Q: What does HSE06 hybrid DFT give for the (10-11) face of AlP3 [R-3m] (t_film = 10.2 Å)?
A: The theoretical energy gap is 1.1 eV.

Q: What does r²SCAN+D3(BJ) give for Ti3Se4STe [Cm]?
A: The formation energy is -1.3 eV per atom.